[r2SCAN+rVV10] anti-aligned SnS₂ bilayer with a lateral offset midway between those of AbC AcB and AbC BaC stacking, sites lettered from the bottom, anions in capitals, doped by two symmetric gates, carriers at 300 K, atoms held fixed (remark: not checked against measurements): electronic free energy relative to AbC AcB stacking with 3×10¹³ electrons per cm² = 15.03 meV per unit cell